First-principles data

When a Cd-for-Zn substitution (Cd_Zn) in hexagonal Zr4ZnInC2 (#187) (substituted fraction x = 1/4) is calculated with r2SCAN+SOC, the substitution energy is -0.1 eV.
Measurements on bulk AgSbS2 (phase not stated) find a band gap of 1.73 eV. We ran HSE06 on a (001)-oriented monoclinic silver antimony disulfide surface (#13) (16.2 Å slab) and found that its calculated band gap is 1.5 eV.
We ran r²SCAN on a neutral Pt-on-Si antisite (Pt_Si) in tetragonal CaPt4Si2 (#136) (28-atom simulation cell, with respect to the elemental phases) and found that its energy of formation is 1.8 eV.
When a Ga-for-Pt substitution (Ga_Pt) in rhombohedral Sr2PtPd3 (#166) (substituted fraction x = 1/4) is calculated with r²SCAN, the lattice parameter a is 5.601 Å, the c is 13.37 Å, the doped-site bond distance d_avg, averaged over the 6 nearest neighbours is 2.662 Å and the lattice volume change on a per-atom basis is 0.317 %.
When Br substituting for S in AgCuCdSiS4 (I-4) (1 in 16) is calculated with r²SCAN, the calculated largest energy gap near the Fermi level is 1.082 eV and the calculated HOMO-LUMO gap is 0.000 eV.
When a Na-for-Zn substitution (Na_Zn) in chalcopyrite zinc tin diarsenide (substituted fraction x = 1/8) is calculated with HISS (remark: doubtful), the net magnetic moment of the simulation cell (spin only) is 1 μ_B.
When SrIr4In6 (I-42m) is calculated with r²SCAN, the cell volume per atom is 22 A^3/atom.
We ran r²SCAN on a (11-20)-oriented rhombohedral La2FePdO6 surface (#148) (5.6 Å slab) (remark: not the ground state) and found that its net spin moment is 0.4 μ_B/atom.